Calculated properties

TiO2 (titanium dioxide) (#137) by MS2 → calculated energy band gap 2.97 eV; vs measured: TiO2 (tetragonal): band gap 3.05 eV
SnGe2Se3(010) surface (#8), 4.0 Å film by PET-OMat-S (machine-learned potential) → surface energy γ 0.15 J/m2